compound & space group & system & functional & result \\
\hline
In4SbPBi2 & I-4 & +3% biaxial strain in the (001) plane, other dimensions held & DFT (r2SCAN) & lowest optical-branch frequency at the BZ center (negative for an imaginary mode) 37.45 1/cm \\
Al₅AsN₂P₂ & I4̄m2, No. 119 & at 3 GPa & r2SCAN+D4 & lowest optical-branch frequency at the BZ center (negative for an imaginary mode) 82.04 1/cm; average high-frequency dielectric constant 7.087; zero-frequency electronic refractive index (directional average) 2.662 \\